First-principles data

crystal, symmetry, functional, result
orthorhombic PdCu₂Zn₈, Imm2, r2SCAN meta-GGA, mean Bader basin volume (Pd) 18.2 Å³; mean Bader basin volume (Cu) 13.9 Å³; mean Bader basin volume (Zn) 13.2 Å³
orthorhombic Ba₂Pt₂In, Immm, r2SCAN meta-GGA, mean Bader basin volume (Ba) 27.1 Å³; mean Bader basin volume (Pt) 28.9 Å³; mean Bader basin volume (In) 26.9 Å³
rhombohedral Li₆OCl₄, R3̄c, r2SCAN meta-GGA, mean Bader basin volume (Li) 3.5 Å³; mean Bader basin volume (O) 16.8 Å³; mean Bader basin volume (Cl) 32.1 Å³
Ag3SI, R3, r2SCAN meta-GGA, mean Bader basin volume (Ag) 20.2 Å³; mean Bader basin volume (S) 21.3 Å³; mean Bader basin volume (I) 36.4 Å³
Fe15Ir, Pm-3m, r2SCAN meta-GGA, mean Bader basin volume (Fe) 11.5 Å³; mean Bader basin volume (Ir) 18.4 Å³
Zr3TaC4, Cmmm, r2SCAN meta-GGA, mean Bader basin volume (Zr) 11.3 Å³; mean Bader basin volume (Ta) 11.4 Å³; mean Bader basin volume (C) 13.7 Å³
orthorhombic In₄Te₃Se, Pmn2₁, r²SCAN+rVV10, mean Bader basin volume (In) 28.5 Å³; mean Bader basin volume (Te) 46.0 Å³; mean Bader basin volume (Se) 36.5 Å³
tetragonal MgAu₅Zn₄, P4/mmm, r2SCAN meta-GGA, mean Bader basin volume (Mg) 5.6 Å³; mean Bader basin volume (Au) 21.7 Å³; mean Bader basin volume (Zn) 11.4 Å³
tetragonal Y₅Si₃, I4/mcm, r2SCAN meta-GGA, mean Bader basin volume (Y) 18.5 Å³; mean Bader basin volume (Si) 33.9 Å³
monoclinic Mg₆Pt₅Zn, P2/m, r2SCAN meta-GGA, mean Bader basin volume (Mg) 5.3 Å³; mean Bader basin volume (Pt) 27.7 Å³; mean Bader basin volume (Zn) 18.4 Å³
triclinic LiInNb₃Cl₉, P1̄, r2SCAN meta-GGA, mean Bader basin volume (Li) 3.8 Å³; mean Bader basin volume (In) 30.8 Å³; mean Bader basin volume (Nb) 13.8 Å³; mean Bader basin volume (Cl) 27.9 Å³
tetragonal Sc₅AsP₄, I4/m, r2SCAN meta-GGA, mean Bader basin volume (Sc) 10.6 Å³; mean Bader basin volume (As) 28.6 Å³; mean Bader basin volume (P) 27.4 Å³
tetragonal Ca₃Rh₂Au, P4/mmm, r2SCAN meta-GGA, mean Bader basin volume (Rh) 27.8 Å³; mean Bader basin volume (Au) 30.4 Å³; mean Bader basin volume (Ca) 13.0 Å³
tetragonal Hf₄AgIn₅, P4/mmm, r2SCAN meta-GGA, mean Bader basin volume (Hf) 18.6 Å³; mean Bader basin volume (Ag) 19.6 Å³; mean Bader basin volume (In) 23.3 Å³
rhombohedral Ce₆AmO₁₂, R3̄, r²SCAN+U, mean Bader basin volume (Ce) 17.0 Å³; mean Bader basin volume (Am) 18.0 Å³; mean Bader basin volume (O) 14.6 Å³
triclinic Ca₅Mo₂N₇, P1̄, r2SCAN meta-GGA, mean Bader basin volume (Ca) 13.0 Å³; mean Bader basin volume (Mo) 12.6 Å³; mean Bader basin volume (N) 18.4 Å³
triclinic C₁₃H₁₈ClNO, P1̄, r²SCAN+rVV10, mean Bader basin volume (C) 9.4 Å³; mean Bader basin volume (H) 6.5 Å³; mean Bader basin volume (O) 16.9 Å³; mean Bader basin volume (N) 10.0 Å³; mean Bader basin volume (Cl) 28.3 Å³
Zr2TeS3, C2/m, r²SCAN+rVV10, mean Bader basin volume (Zr) 13.0 Å³; mean Bader basin volume (Te) 38.2 Å³; mean Bader basin volume (S) 29.6 Å³
orthorhombic C₁₂H₁₂CoN₁₀O₂, Aea2, r²SCAN+rVV10, mean Bader basin volume (Co) 9.3 Å³; mean Bader basin volume (C) 9.9 Å³; mean Bader basin volume (O) 17.3 Å³; mean Bader basin volume (N) 12.9 Å³; mean Bader basin volume (H) 4.5 Å³
tetragonal NbMo₁₄Cr, P4/mmm, r2SCAN meta-GGA, mean Bader basin volume (Nb) 13.9 Å³; mean Bader basin volume (Mo) 15.9 Å³; mean Bader basin volume (Cr) 12.1 Å³
monoclinic Sc₂FeSn₂, C2/m, r2SCAN meta-GGA, mean Bader basin volume (Sc) 13.1 Å³; mean Bader basin volume (Fe) 18.0 Å³; mean Bader basin volume (Sn) 31.2 Å³
triclinic Hg₂As₂O₇, P1̄, r2SCAN meta-GGA, mean Bader basin volume (Hg) 18.9 Å³; mean Bader basin volume (As) 7.9 Å³; mean Bader basin volume (O) 14.8 Å³
tetragonal Ca₅Au₄Bi, P4/mmm, r2SCAN meta-GGA, mean Bader basin volume (Ca) 14.1 Å³; mean Bader basin volume (Au) 33.9 Å³; mean Bader basin volume (Bi) 41.9 Å³
rhombohedral CaAl₂O(BO₃)₂, R3̄c, r2SCAN meta-GGA, mean Bader basin volume (Ca) 11.8 Å³; mean Bader basin volume (Al) 3.6 Å³; mean Bader basin volume (B) 1.6 Å³; mean Bader basin volume (O) 17.8 Å³
C26H34N4, P-1, r²SCAN+rVV10, mean Bader basin volume (C) 9.0 Å³; mean Bader basin volume (H) 6.4 Å³; mean Bader basin volume (N) 11.7 Å³
BaNb4O6, P4/mmm, r2SCAN meta-GGA, mean Bader basin volume (Ba) 22.0 Å³; mean Bader basin volume (Nb) 12.5 Å³; mean Bader basin volume (O) 12.1 Å³
rhombohedral La₄ZnGa₂, R3̄m, r2SCAN meta-GGA, mean Bader basin volume (La) 28.0 Å³; mean Bader basin volume (Zn) 24.9 Å³; mean Bader basin volume (Ga) 34.5 Å³
cubic Y₂C, Fd3̄m, r2SCAN meta-GGA, mean Bader basin volume (Y) 21.3 Å³; mean Bader basin volume (C) 22.0 Å³
triclinic Pr₅Si₂O₈(SeO₃)₃F, P1̄, r2SCAN meta-GGA, mean Bader basin volume (Pr) 16.7 Å³; mean Bader basin volume (Si) 2.8 Å³; mean Bader basin volume (Se) 15.8 Å³; mean Bader basin volume (O) 14.4 Å³; mean Bader basin volume (F) 12.4 Å³
monoclinic BiSe₂, C2/m, r²SCAN+rVV10, mean Bader basin volume (Bi) 24.5 Å³; mean Bader basin volume (Se) 30.7 Å³
pyrochlore Sm₂Sn₂O₇, -, r2SCAN meta-GGA, mean Bader basin volume (Sm) 15.2 Å³; mean Bader basin volume (Sn) 10.1 Å³; mean Bader basin volume (O) 13.6 Å³
cubic TaIrCuGa, F4̄3m, r2SCAN meta-GGA, mean Bader basin volume (Ta) 13.1 Å³; mean Bader basin volume (Ir) 20.9 Å³; mean Bader basin volume (Cu) 11.9 Å³; mean Bader basin volume (Ga) 12.4 Å³